Relaxed structures from a DFT study of interstitial H in amorphous In-Hf oxide (In:Hf = 5:1)

They can include metastable forms and reference structures, such as a clean host or a free molecule. Learned potentials proposed many of the starting structures, and made any amorphous part.

A periodic cell (HHf10In50O95, charge +1), relaxed in r2SCAN:
156
Lattice="12.6214 0 0 0 12.6214 0 0 0 12.6214" pbc="T T T"
O 1.893 0.419 0.03
O 2.333 6.549 0.03
O 4.897 11.512 0.036
O 7.908 0.702 0.055
O 6.654 3.607 0.136
O 3.942 8.942 0.238
In 9.764 12.372 0.31
O 0.607 3.436 0.355
O 9.69 10.275 0.451
In 2.511 2.411 0.574
In 2.954 10.861 0.64
In 0.548 5.763 0.696
In 5.99 0.465 0.814
O 5.346 6.148 0.912
O 12.163 7.831 0.889
O 8.302 5.714 1.018
O 0.916 10.317 0.965
In 0.303 12.288 1.123
O 4.565 1.856 1.325
O 3.324 4.34 1.317
In 10.127 6.884 1.332
O 11.213 0.711 1.503
In 11.407 3.002 1.515
In 3.632 7.251 1.586
O 11.377 5.237 1.716
In 5.36 3.945 1.753
O 6.832 10.172 1.778
O 9.335 2.835 1.875
In 6.912 7.253 1.92
O 8.762 8.107 2.287
Hf 8.851 10.085 2.367
In 0.215 9.002 2.482
O 8.966 12.162 2.525
O 2.198 8.335 2.617
O 3.387 11.521 2.595
O 2.116 2.287 2.653
In 8.417 4.402 2.748
O 1.034 5.468 2.799
O 5.3 8.229 2.935
O 11.055 10.218 2.943
O 5.827 12.502 2.974
In 3.982 1.139 3.233
O 6.978 2.476 3.193
O 6.492 5.241 3.235
Hf 5.241 10.374 3.207
Hf 2.662 4.378 3.277
O 0.414 12.483 3.339
O 9.763 5.83 3.513
In 10.89 12.372 3.579
O 11.784 3.135 3.674
O 3.596 6.148 3.655
In 7.711 0.622 3.82
O 4.487 3.285 3.754
Hf 11.881 5.658 3.84
O 11.638 7.652 3.846
In 0.873 1.807 4.314
In 2.005 11.274 4.335
O 9.042 9.961 4.407
In 2.32 7.938 4.616
O 0.682 9.574 4.565
In 5.334 6.819 4.707
O 3.661 9.951 4.665
O 6.389 10.273 4.697
O 2.739 0.663 4.839
O 9.699 1.074 4.772
Hf 6.277 3.557 4.787
O 1.751 3.646 4.915
O 8.338 4.049 5.014
Hf 11.045 9.339 4.984
In 10.23 3.046 5.172
O 7.253 7.496 5.241
In 8.944 6.221 5.411
O 0.986 6.349 5.408
O 10.952 11.376 5.491
O 11.071 5.064 5.619
O 5.558 5.08 5.85
O 7.479 12.587 5.794
Hf 7.729 9.386 5.87
O 0.072 1.089 6.128
O 3.845 7.675 6.052
O 9.717 8.226 6.114
H 0.737 6.784 6.256
O 5.817 2.537 6.442
O 1.859 11.274 6.559
In 1.701 4.484 6.732
In 4.208 10.105 6.677
In 9.323 12.438 6.745
In 12.458 11.683 6.899
O 4.543 12.17 6.894
In 2.763 0.539 7.021
O 11.9 9.454 7.111
O 6.097 9.378 7.216
In 6.238 0.656 7.319
O 10.329 2.887 7.268
O 9.059 6.004 7.464
O 8.715 10.411 7.496
O 2.022 2.388 7.562
Hf 5.334 4.25 7.731
O 3.385 5.086 7.69
In 10.929 5.127 7.734
In 12.275 2.116 7.909
O 1.444 7.137 7.897
O 10.965 0.149 8.046
O 0.135 4.236 7.99
Hf 3.659 7.083 8.029
O 5.536 6.405 8.242
In 10.149 8.643 8.216
O 3.159 9.187 8.328
O 8.158 0.974 8.398
O 7.197 4.192 8.37
In 1.018 9.25 8.353
In 8.838 3.004 8.819
In 7.51 6.322 8.785
O 4.733 2.733 8.933
O 11.277 6.897 8.967
In 6.855 9.958 9.038
O 0.4 11.242 8.996
O 6.229 12.022 9.082
O 8.229 8.301 9.325
O 2.956 0.432 9.424
In 2.649 2.619 9.543
O 10.517 4.098 9.64
In 0.831 6.398 9.769
In 11.042 11.662 9.83
O 0.404 1.756 9.919
O 3.187 6.908 10.045
O 10.598 9.65 10.139
O 1.694 4.465 10.253
O 5.111 9.732 10.342
Hf 7.642 0.298 10.403
In 4.481 11.904 10.397
O 0.9 8.533 10.453
O 7.822 2.421 10.573
O 8.271 5.608 10.582
In 1.288 12.391 10.597
O 5.324 5.029 10.741
In 10.281 6.001 10.66
O 9.62 0.104 10.843
In 3.154 8.826 10.8
In 5.655 2.938 10.867
In 12.299 3.477 10.985
O 7.57 10.768 10.994
O 2.673 10.855 11.119
O 5.758 0.847 11.201
O 12.223 5.633 11.372
In 8.835 9.096 11.388
O 3.534 2.958 11.45
In 3.369 5.194 11.458
O 12.132 11.55 11.696
O 10.167 7.628 11.946
In 12.061 9.247 11.871
In 6.818 5.801 12.012
O 10.64 2.904 12.144
O 7.144 8.02 12.349
In 5.949 9.718 12.357
In 8.611 2.804 12.516

A periodic cell (HHf10In50O95, charge +1), relaxed in HSE06:
156
Lattice="12.6214 0 0 0 12.6214 0 0 0 12.6214" pbc="T T T"
O 1.855 0.449 0.023
O 2.335 6.504 0.041
O 4.898 11.514 0.033
O 7.903 0.699 0.068
O 6.66 3.613 0.151
O 3.946 8.934 0.218
In 9.746 12.357 0.314
O 0.59 3.444 0.356
O 9.657 10.28 0.452
In 2.501 2.424 0.581
In 2.96 10.837 0.642
In 0.542 5.75 0.699
In 5.982 0.464 0.816
O 5.369 6.18 0.933
O 12.166 7.855 0.872
O 8.287 5.763 1.029
O 0.934 10.344 1.005
In 0.3 12.294 1.128
O 4.569 1.854 1.324
O 3.338 4.328 1.344
In 10.129 6.899 1.309
O 11.198 0.694 1.484
In 11.387 3.015 1.517
In 3.635 7.239 1.576
O 11.369 5.263 1.719
In 5.358 3.954 1.756
O 6.828 10.127 1.77
O 9.317 2.891 1.872
In 6.91 7.349 1.868
O 8.782 8.11 2.281
Hf 8.856 10.083 2.376
In 0.223 9.001 2.476
O 8.961 12.152 2.546
O 2.2 8.306 2.613
O 3.387 11.496 2.584
O 2.113 2.282 2.65
In 8.417 4.455 2.747
O 1.024 5.441 2.801
O 11.057 10.217 2.945
O 5.304 8.221 2.951
O 5.819 12.484 2.959
In 3.987 1.144 3.221
O 6.981 2.412 3.242
O 6.476 5.168 3.235
Hf 5.244 10.369 3.216
Hf 2.662 4.366 3.287
O 0.398 12.494 3.342
O 9.766 5.85 3.531
O 3.602 6.135 3.647
In 10.887 12.363 3.582
O 11.765 3.099 3.668
In 7.703 0.583 3.843
O 4.482 3.257 3.766
Hf 11.877 5.67 3.848
O 11.66 7.659 3.849
In 0.863 1.797 4.306
In 2.013 11.267 4.32
O 9.063 9.942 4.416
O 0.708 9.573 4.544
In 2.322 7.913 4.603
In 5.338 6.798 4.7
O 3.689 9.979 4.681
O 6.436 10.283 4.671
O 2.742 0.649 4.806
O 9.712 1.057 4.786
Hf 6.284 3.537 4.778
O 1.742 3.621 4.918
O 8.345 4.056 4.998
Hf 11.053 9.34 4.984
In 10.211 3.04 5.166
O 7.25 7.485 5.25
In 8.94 6.22 5.419
O 1.005 6.346 5.413
O 10.972 11.374 5.494
O 11.068 5.047 5.615
O 5.572 5.072 5.847
O 7.487 12.597 5.817
Hf 7.733 9.377 5.869
O 3.842 7.667 6.031
O 9.726 8.223 6.123
O 0.136 1.086 6.169
H 0.794 6.758 6.28
O 5.826 2.54 6.466
O 1.858 11.294 6.54
In 1.716 4.419 6.744
In 4.201 10.138 6.688
In 9.329 12.427 6.749
In 12.465 11.679 6.905
O 4.526 12.197 6.929
In 2.744 0.556 6.97
O 11.908 9.456 7.119
O 6.091 9.417 7.208
In 6.241 0.658 7.324
O 10.312 2.873 7.263
O 9.055 5.99 7.462
O 8.718 10.414 7.482
O 2.073 2.385 7.581
Hf 5.339 4.255 7.727
O 3.387 5.096 7.654
In 10.925 5.116 7.723
In 12.245 2.105 7.918
O 0.117 4.199 7.949
O 1.437 7.141 7.907
O 10.963 0.127 8.048
Hf 3.649 7.083 8.006
In 10.151 8.642 8.21
O 5.53 6.402 8.252
O 3.147 9.19 8.301
O 8.157 0.982 8.41
O 7.197 4.201 8.384
In 1.011 9.243 8.357
In 8.825 3.009 8.817
In 7.509 6.329 8.779
O 4.726 2.781 8.972
O 11.268 6.886 8.955
In 6.854 9.975 9.028
O 0.405 11.241 8.997
O 6.23 12.037 9.091
O 8.223 8.316 9.3
O 2.952 0.442 9.477
In 2.652 2.606 9.561
O 10.504 4.102 9.63
In 0.825 6.404 9.767
In 11.048 11.655 9.837
O 0.379 1.765 9.914
O 3.187 6.931 10.034
O 10.595 9.649 10.125
O 1.692 4.474 10.223
O 5.106 9.762 10.326
Hf 7.645 0.309 10.407
O 0.9 8.53 10.445
In 4.483 11.925 10.407
O 7.825 2.427 10.585
O 8.267 5.661 10.587
In 10.281 6.002 10.643
In 1.29 12.381 10.606
O 5.322 5.037 10.793
In 3.17 8.844 10.777
O 9.621 0.082 10.854
In 5.647 2.95 10.891
In 12.284 3.474 10.991
O 7.569 10.76 10.978
O 2.677 10.854 11.134
O 5.761 0.861 11.207
In 3.354 5.204 11.416
O 12.22 5.629 11.362
In 8.836 9.098 11.372
O 3.515 2.981 11.464
O 12.148 11.504 11.687
In 12.065 9.236 11.846
O 10.167 7.631 11.928
In 6.823 5.802 12.028
O 10.626 2.93 12.154
O 7.139 8.044 12.327
In 5.946 9.734 12.332
In 8.603 2.79 12.527

A periodic cell (Hf10In50O95), relaxed in r2SCAN:
155
Lattice="12.6214 0 0 0 12.6214 0 0 0 12.6214" pbc="T T T"
O 1.913 0.42 0.045
O 2.342 6.56 0.027
O 4.908 11.509 0.04
O 7.917 0.698 0.062
O 6.652 3.593 0.142
O 0.609 3.408 0.35
O 3.947 8.941 0.26
In 9.782 12.38 0.317
O 9.683 10.284 0.448
In 2.524 2.416 0.591
In 0.55 5.762 0.673
In 2.964 10.866 0.653
In 6.002 0.458 0.831
O 12.194 7.856 0.842
O 5.346 6.151 0.919
O 8.309 5.712 1.027
O 0.932 10.345 0.979
In 0.322 12.312 1.149
O 4.565 1.833 1.339
O 3.339 4.328 1.317
In 10.144 6.903 1.379
O 11.224 0.723 1.508
In 11.42 3.025 1.533
In 3.622 7.245 1.613
O 11.381 5.256 1.699
In 5.364 3.938 1.765
O 6.826 10.195 1.797
O 9.346 2.829 1.886
In 6.914 7.231 1.938
O 8.744 8.126 2.274
Hf 8.857 10.102 2.365
In 0.21 9.02 2.457
O 8.974 12.176 2.529
O 2.187 8.338 2.635
O 3.4 11.525 2.609
O 2.133 2.3 2.696
O 1.049 5.391 2.714
In 8.445 4.404 2.76
O 5.31 8.233 2.943
O 11.045 10.262 2.933
O 5.835 12.497 3.001
O 6.984 2.472 3.182
O 6.51 5.233 3.235
Hf 5.235 10.37 3.225
In 3.991 1.139 3.262
Hf 2.66 4.374 3.327
O 0.435 12.516 3.35
O 9.768 5.836 3.525
O 3.616 6.138 3.633
In 10.914 12.402 3.597
O 11.815 3.159 3.679
O 11.559 7.694 3.711
In 7.725 0.63 3.825
O 4.506 3.275 3.756
Hf 11.957 5.701 3.86
In 1.991 11.289 4.342
In 0.923 1.871 4.393
O 9.02 9.949 4.403
O 0.636 9.601 4.554
In 5.32 6.821 4.711
In 2.229 7.936 4.651
O 3.627 9.944 4.665
O 9.69 1.084 4.774
Hf 6.301 3.549 4.785
O 6.339 10.244 4.755
O 2.755 0.662 4.881
O 1.79 3.732 5.024
O 8.358 4.022 5.023
Hf 11.049 9.333 4.959
In 10.281 3.041 5.187
O 0.863 6.428 5.17
O 7.256 7.475 5.241
In 8.961 6.204 5.414
O 10.929 11.36 5.491
O 11.088 5.062 5.622
O 5.571 5.072 5.834
O 7.484 12.566 5.793
Hf 7.735 9.36 5.875
O 12.531 1.115 6.048
O 3.826 7.663 6.053
O 9.728 8.219 6.109
O 5.816 2.511 6.426
In 1.526 5.06 6.615
O 1.819 11.266 6.555
In 4.248 10.033 6.651
In 9.325 12.426 6.745
In 12.437 11.705 6.899
O 4.573 12.098 6.906
In 2.805 0.462 7.083
O 11.897 9.458 7.122
O 6.11 9.299 7.249
In 6.245 0.637 7.317
O 10.369 2.902 7.29
O 9.067 5.992 7.469
O 8.701 10.39 7.503
O 1.942 2.227 7.595
O 3.361 5.08 7.635
Hf 5.301 4.236 7.701
In 10.945 5.124 7.743
In 12.377 2.17 7.865
O 1.494 7.049 7.897
O 10.951 0.128 8.048
O 0.195 4.296 7.975
Hf 3.685 7.06 8.053
O 5.548 6.358 8.242
In 10.156 8.631 8.218
In 1.023 9.229 8.313
O 3.15 9.164 8.311
O 8.16 0.972 8.396
O 7.18 4.164 8.354
In 8.846 3.004 8.812
In 7.516 6.288 8.789
O 4.717 2.725 8.92
O 11.279 6.898 8.982
In 6.868 9.943 9.049
O 0.416 11.239 8.999
O 6.245 12.011 9.087
O 8.239 8.276 9.337
O 2.994 0.412 9.466
In 2.633 2.638 9.51
O 10.523 4.103 9.65
In 0.841 6.366 9.772
In 11.06 11.665 9.832
O 0.389 1.75 9.934
O 3.231 6.899 10.063
O 10.604 9.648 10.147
O 1.711 4.461 10.283
Hf 7.653 0.296 10.407
O 0.911 8.512 10.415
O 5.112 9.72 10.351
In 4.498 11.886 10.419
O 7.831 2.417 10.573
O 8.271 5.581 10.589
In 1.303 12.393 10.603
In 10.279 5.997 10.676
O 9.627 0.096 10.849
O 5.331 5.016 10.76
In 3.151 8.81 10.82
In 5.651 2.926 10.858
In 12.29 3.454 10.995
O 7.572 10.757 11
O 2.669 10.835 11.139
O 5.775 0.841 11.208
O 3.534 2.936 11.441
O 12.226 5.616 11.366
In 8.841 9.087 11.4
In 3.384 5.175 11.495
O 12.145 11.547 11.7
In 12.079 9.254 11.84
In 6.825 5.792 12.026
O 10.152 7.611 11.969
O 10.633 2.905 12.16
O 7.144 8.015 12.353
In 5.95 9.706 12.374
In 8.608 2.803 12.528

A periodic cell (Hf10In50O95), relaxed in HSE06:
155
Lattice="12.6214 0 0 0 12.6214 0 0 0 12.6214" pbc="T T T"
O 1.873 0.449 0.035
O 2.347 6.52 0.041
O 4.91 11.512 0.034
O 7.91 0.694 0.077
O 6.658 3.598 0.155
O 3.949 8.935 0.249
O 0.592 3.414 0.35
In 9.76 12.361 0.328
O 9.646 10.283 0.452
In 2.515 2.428 0.594
In 0.548 5.746 0.671
In 2.973 10.85 0.656
In 5.994 0.456 0.833
O 12.195 7.879 0.825
O 5.362 6.174 0.935
O 8.296 5.749 1.037
O 0.961 10.378 1.035
In 0.321 12.318 1.155
O 4.567 1.83 1.337
O 3.35 4.315 1.341
In 10.142 6.912 1.355
O 11.21 0.701 1.49
In 11.401 3.034 1.534
In 3.624 7.234 1.609
O 11.374 5.278 1.695
In 5.361 3.944 1.765
O 6.823 10.164 1.788
O 9.332 2.874 1.881
In 6.91 7.292 1.906
O 8.757 8.122 2.27
Hf 8.855 10.095 2.376
In 0.22 9.017 2.451
O 2.189 8.308 2.64
O 3.404 11.512 2.6
O 8.972 12.161 2.551
O 2.129 2.292 2.69
O 1.038 5.365 2.711
In 8.448 4.443 2.759
O 11.05 10.254 2.935
O 5.315 8.225 2.96
O 5.832 12.487 2.987
In 3.994 1.142 3.247
O 6.992 2.42 3.224
O 6.502 5.175 3.228
Hf 5.242 10.372 3.233
Hf 2.659 4.36 3.329
O 0.421 12.526 3.356
O 9.773 5.851 3.538
O 3.622 6.123 3.625
In 10.913 12.386 3.6
O 11.795 3.131 3.672
O 11.592 7.696 3.72
In 7.724 0.601 3.844
O 4.506 3.252 3.759
Hf 11.952 5.701 3.861
In 1.999 11.286 4.331
In 0.911 1.862 4.38
O 9.046 9.924 4.411
O 0.666 9.596 4.54
In 2.219 7.908 4.644
In 5.314 6.809 4.71
O 3.665 9.989 4.683
O 6.4 10.259 4.721
O 9.708 1.067 4.782
Hf 6.306 3.536 4.774
O 2.759 0.658 4.85
O 1.784 3.705 5.022
O 8.367 4.027 5.009
Hf 11.06 9.33 4.961
In 10.267 3.032 5.189
O 0.877 6.397 5.173
O 7.251 7.462 5.251
In 8.957 6.201 5.418
O 10.951 11.353 5.493
O 11.084 5.046 5.617
O 5.58 5.068 5.828
O 7.496 12.587 5.814
Hf 7.738 9.347 5.872
O 3.811 7.66 6.032
O 12.584 1.113 6.085
O 9.739 8.21 6.117
O 5.824 2.519 6.446
O 1.818 11.302 6.536
In 1.536 5.031 6.607
In 4.232 10.076 6.668
In 9.332 12.405 6.748
In 12.442 11.704 6.909
O 4.557 12.136 6.942
In 2.789 0.496 7.033
O 11.908 9.452 7.131
O 6.097 9.343 7.235
In 6.253 0.644 7.322
O 10.375 2.892 7.291
O 9.058 5.979 7.463
O 8.7 10.385 7.487
O 1.963 2.235 7.624
O 3.366 5.094 7.605
Hf 5.308 4.243 7.697
In 10.933 5.115 7.732
In 12.395 2.19 7.867
O 1.494 7.051 7.911
O 0.186 4.306 7.956
Hf 3.675 7.066 8.035
O 10.938 0.082 8.05
O 5.545 6.36 8.244
In 10.154 8.631 8.211
In 1.013 9.217 8.327
O 3.134 9.173 8.285
O 8.159 0.98 8.409
O 7.184 4.169 8.367
In 8.841 3.003 8.81
In 7.515 6.291 8.783
O 4.709 2.773 8.953
O 11.264 6.889 8.97
In 6.863 9.955 9.038
O 0.421 11.234 9.003
O 6.249 12.023 9.094
O 8.229 8.289 9.312
O 2.989 0.425 9.514
In 2.642 2.628 9.534
O 10.506 4.108 9.643
In 0.829 6.353 9.758
In 11.064 11.654 9.841
O 0.364 1.764 9.929
O 3.247 6.926 10.056
O 10.597 9.642 10.135
O 1.718 4.47 10.265
O 5.106 9.748 10.34
Hf 7.657 0.304 10.411
O 0.909 8.497 10.409
In 4.501 11.905 10.425
O 7.836 2.42 10.584
O 8.265 5.635 10.594
In 1.305 12.38 10.61
In 10.278 5.998 10.66
O 5.334 5.023 10.802
In 3.164 8.826 10.807
O 9.629 0.071 10.866
In 5.646 2.937 10.877
In 12.27 3.447 11.003
O 7.571 10.746 10.983
O 5.779 0.853 11.21
O 2.674 10.833 11.153
O 12.222 5.607 11.354
In 8.834 9.085 11.387
O 3.526 2.959 11.457
In 3.377 5.19 11.457
O 12.164 11.489 11.691
In 12.072 9.229 11.807
In 6.829 5.794 12.041
O 10.152 7.613 11.952
O 10.619 2.925 12.17
O 7.137 8.033 12.34
In 5.947 9.717 12.356
In 8.6 2.787 12.537

A periodic cell (HHf10In50O95, charge +1), relaxed in r2SCAN:
156
Lattice="12.6214 0 0 0 12.6214 0 0 0 12.6214" pbc="T T T"
O 1.905 0.453 0.032
O 2.335 6.521 0.033
O 4.912 11.511 0.05
O 7.91 0.706 0.057
O 6.653 3.592 0.159
O 3.934 8.94 0.232
In 9.775 12.383 0.31
O 0.615 3.409 0.356
O 9.692 10.286 0.437
In 2.529 2.436 0.632
In 2.968 10.863 0.647
In 0.559 5.741 0.71
In 5.997 0.465 0.837
O 12.192 7.858 0.829
O 5.343 6.148 0.916
O 8.298 5.72 1.034
O 0.929 10.361 0.966
In 0.325 12.33 1.141
O 4.556 1.832 1.363
O 3.333 4.327 1.413
In 10.138 6.906 1.366
O 11.22 0.73 1.5
In 11.421 3.028 1.538
In 3.624 7.236 1.596
O 11.378 5.262 1.712
In 5.36 3.934 1.786
O 6.823 10.185 1.811
O 9.351 2.844 1.889
In 6.908 7.25 1.928
O 8.747 8.128 2.274
In 0.199 9.027 2.44
Hf 8.86 10.102 2.355
O 8.966 12.183 2.512
O 2.163 8.308 2.594
O 3.395 11.518 2.611
O 2.132 2.293 2.745
In 8.415 4.409 2.758
O 1.027 5.308 2.765
O 5.293 8.227 2.934
O 11.034 10.272 2.925
O 5.834 12.491 3.01
O 6.988 2.486 3.189
O 6.48 5.228 3.247
Hf 5.233 10.367 3.222
In 3.987 1.119 3.289
Hf 2.665 4.358 3.405
O 0.421 12.522 3.36
O 9.753 5.823 3.532
In 10.897 12.405 3.576
O 11.823 3.116 3.701
O 3.591 6.144 3.672
O 11.527 7.71 3.689
In 7.727 0.638 3.814
O 4.501 3.241 3.8
Hf 11.927 5.73 3.855
In 1.975 11.269 4.334
In 0.9 1.847 4.397
O 9.002 9.972 4.396
O 0.618 9.6 4.527
In 2.265 7.954 4.615
O 3.592 9.903 4.639
In 5.332 6.803 4.701
O 9.701 1.091 4.777
Hf 6.289 3.535 4.811
O 6.28 10.212 4.797
O 2.745 0.615 4.913
Hf 11.04 9.346 4.946
O 8.339 4.039 5.035
O 0.85 6.481 5.136
In 10.242 3.071 5.155
O 1.876 3.667 5.186
O 7.261 7.474 5.228
In 8.955 6.207 5.425
O 10.925 11.376 5.487
O 11.09 5.079 5.621
O 5.566 5.066 5.848
O 7.481 12.565 5.775
Hf 7.743 9.356 5.876
O 3.845 7.667 6.063
O 9.723 8.234 6.102
O 0.067 1.085 6.163
O 5.802 2.501 6.458
In 1.471 5.205 6.627
In 4.316 9.947 6.602
O 1.794 11.158 6.575
H 2.245 2.783 6.654
In 9.313 12.432 6.742
In 12.418 11.684 6.907
O 4.612 12.01 6.892
In 2.817 0.298 7.106
O 11.892 9.457 7.123
In 6.245 0.616 7.305
O 10.301 2.904 7.257
O 6.151 9.236 7.278
O 2.186 2.238 7.478
O 9.096 6.025 7.487
O 8.701 10.405 7.505
O 3.343 5.086 7.628
Hf 5.297 4.244 7.719
In 10.961 5.113 7.746
In 12.217 2.136 7.891
O 0.196 4.187 7.877
O 1.481 7.057 7.906
O 10.944 0.159 8.057
Hf 3.698 7.053 8.061
In 10.168 8.602 8.219
O 7.184 4.184 8.34
O 5.548 6.354 8.263
O 3.176 9.154 8.319
In 1.055 9.266 8.272
O 8.155 0.972 8.395
In 8.822 3.011 8.815
In 7.525 6.298 8.796
O 4.705 2.762 8.964
O 11.312 6.874 8.992
O 0.407 11.264 8.995
In 6.889 9.957 9.051
O 6.238 12.024 9.09
O 8.259 8.277 9.344
O 2.967 0.438 9.392
In 2.642 2.672 9.524
O 10.553 4.072 9.631
In 0.854 6.438 9.83
In 11.042 11.651 9.83
O 0.477 1.805 9.85
O 3.21 6.911 10.067
O 10.618 9.636 10.148
O 1.7 4.478 10.244
O 5.125 9.743 10.345
Hf 7.65 0.304 10.409
O 0.93 8.566 10.405
In 4.499 11.909 10.407
O 7.824 2.425 10.579
O 8.283 5.553 10.588
In 1.297 12.409 10.598
In 10.29 5.974 10.681
O 9.63 0.113 10.842
O 5.342 5.03 10.761
In 3.172 8.852 10.776
In 5.651 2.939 10.89
In 12.317 3.471 10.994
O 7.586 10.766 10.995
O 2.69 10.884 11.118
O 5.758 0.849 11.21
O 12.237 5.623 11.386
In 8.845 9.083 11.398
O 3.524 2.972 11.473
In 3.391 5.193 11.469
O 12.149 11.574 11.687
In 12.088 9.27 11.841
In 6.834 5.794 12.029
O 10.143 7.595 11.961
O 10.648 2.928 12.154
O 7.141 8.021 12.351
In 5.948 9.711 12.368
In 8.617 2.809 12.528

A periodic cell (HHf10In50O95, charge +1), relaxed in r2SCAN:
156
Lattice="12.6214 0 0 0 12.6214 0 0 0 12.6214" pbc="T T T"
O 1.919 0.411 0.042
O 2.335 6.552 0.033
O 4.906 11.489 0.033
O 7.936 0.671 0.07
O 6.664 3.598 0.12
O 3.955 8.922 0.262
In 9.828 12.36 0.286
O 0.61 3.389 0.357
O 9.687 10.27 0.435
In 2.531 2.405 0.576
In 0.546 5.742 0.679
In 2.973 10.837 0.668
In 5.991 0.446 0.806
O 5.349 6.157 0.915
O 12.188 7.843 0.862
O 8.319 5.701 1.008
O 0.945 10.345 1.001
In 0.339 12.309 1.16
O 4.564 1.83 1.326
O 3.345 4.32 1.294
In 10.147 6.899 1.358
O 11.237 0.712 1.513
In 11.421 3.005 1.544
In 3.613 7.245 1.615
O 11.37 5.238 1.711
In 5.374 3.933 1.75
O 6.838 10.221 1.806
O 9.343 2.777 1.928
In 6.915 7.215 1.956
O 8.745 8.125 2.243
Hf 8.866 10.096 2.356
In 0.214 9.018 2.466
O 9.014 12.175 2.531
O 3.46 11.516 2.612
O 2.138 2.297 2.688
In 8.455 4.413 2.739
O 1.041 5.391 2.72
O 2.203 8.358 2.657
O 11.05 10.251 2.941
O 5.352 8.281 2.99
O 5.882 12.556 2.996
O 6.952 2.596 3.088
O 6.518 5.293 3.241
In 4.001 1.154 3.256
Hf 2.656 4.368 3.312
Hf 5.277 10.412 3.26
O 0.446 12.501 3.363
O 9.759 5.847 3.528
In 7.792 0.799 3.645
O 3.618 6.14 3.609
In 10.927 12.385 3.61
O 11.806 3.105 3.694
O 4.504 3.293 3.745
O 11.568 7.692 3.742
Hf 11.946 5.702 3.867
In 2.022 11.27 4.338
In 0.934 1.857 4.39
O 9.021 9.901 4.398
O 0.651 9.597 4.565
In 5.294 6.853 4.714
In 2.194 7.904 4.662
O 3.708 9.99 4.694
O 9.62 1.056 4.826
Hf 6.284 3.621 4.765
O 6.444 10.429 4.8
O 2.766 0.651 4.868
O 1.81 3.716 5.017
O 8.355 3.995 5.008
Hf 11.043 9.326 4.969
In 10.28 3.028 5.198
O 0.853 6.389 5.188
O 7.249 7.452 5.251
In 8.956 6.179 5.419
O 10.91 11.356 5.494
H 6.838 11.861 5.454
O 11.071 5.049 5.619
O 7.288 0.094 5.715
O 5.561 5.112 5.848
Hf 7.75 9.312 5.888
O 12.558 1.094 6.059
O 3.779 7.649 6.055
O 9.71 8.23 6.147
O 5.805 2.58 6.391
In 1.543 5.021 6.625
O 1.834 11.25 6.555
In 4.203 10.073 6.707
In 9.271 12.448 6.745
In 12.431 11.687 6.895
O 4.586 12.146 6.921
In 2.781 0.463 7.065
O 11.893 9.443 7.123
O 6.077 9.292 7.221
O 10.371 2.884 7.292
O 8.607 10.487 7.431
In 6.105 0.83 7.493
O 9.082 5.986 7.471
O 1.957 2.237 7.599
Hf 5.306 4.252 7.703
O 3.366 5.053 7.68
In 10.956 5.104 7.744
In 12.378 2.149 7.876
O 1.495 7.032 7.906
O 10.934 0.114 8.034
O 0.198 4.271 7.976
Hf 3.677 7.058 8.06
O 5.547 6.371 8.242
In 10.192 8.572 8.234
O 8.129 0.985 8.331
In 1.009 9.206 8.333
O 3.138 9.157 8.337
O 7.186 4.172 8.354
In 8.851 3.006 8.812
In 7.52 6.302 8.774
O 4.817 2.6 8.858
O 11.297 6.864 8.993
In 6.844 9.959 9.021
O 0.416 11.229 8.994
O 6.228 12.028 9.108
O 8.242 8.306 9.277
O 2.99 0.399 9.475
In 2.661 2.612 9.506
O 10.525 4.084 9.654
In 0.853 6.341 9.785
In 11.065 11.654 9.816
O 0.382 1.726 9.936
O 3.225 6.887 10.07
O 10.597 9.639 10.118
O 1.719 4.431 10.292
O 5.112 9.714 10.347
Hf 7.659 0.275 10.419
O 0.898 8.494 10.425
In 4.486 11.874 10.441
O 7.845 2.392 10.565
O 8.269 5.612 10.577
In 1.297 12.375 10.611
O 5.326 4.994 10.732
In 10.286 5.967 10.688
O 9.636 0.098 10.825
In 5.673 2.913 10.849
In 3.145 8.798 10.827
In 12.295 3.429 11.003
O 7.578 10.754 10.979
O 5.787 0.831 11.225
O 2.661 10.817 11.152
O 3.561 2.915 11.415
O 12.23 5.592 11.374
In 8.835 9.079 11.376
In 3.386 5.162 11.505
O 12.123 11.525 11.709
In 12.053 9.226 11.841
O 10.176 7.619 11.944
In 6.818 5.793 12.012
O 10.625 2.915 12.178
O 7.153 8.011 12.338
In 5.953 9.691 12.374
In 8.609 2.778 12.542
